fluorinated (-111) surface of monoclinic HfO2 with 18.3 F atoms per nm², C atom (bonded to 2 C and F; one of 2 alike) of intact adsorbed hexafluorobutadiene, coverage 0.76 per nm² by r2SCAN on r2SCAN+rVV10 geometries (remark: the surface is metastable, as it has a lower form) → Bader charge of C (ground state) 0.90 e, Bader charge of C (with the core hole, counting its charge) -0.51 e, adsorbate's gain of Bader electrons with the core hole (which overstates the charge transfer) 0.04, range of the initial-state C 1s shifts over the like atoms (highest less lowest) 0.20 eV
(101) face of alpha-cristobalite SiO2 carrying 4.9 hydroxyls per square nanometre as single silanols, C atom (in a molecule with no bond to the surface; bonded to 3 H and C; one of 3 alike) of intact adsorbed tBuOH, coverage 0.61 per nm² by r2SCAN on r2SCAN+rVV10 geometries → Bader charge of C (ground state) -0.01 e, Bader charge of C (with the core hole, counting its charge) -1.11 e, adsorbate's gain of Bader electrons with the core hole (which overstates the charge transfer) 0.05, range of the initial-state C 1s shifts over the like atoms (highest less lowest) 0.06 eV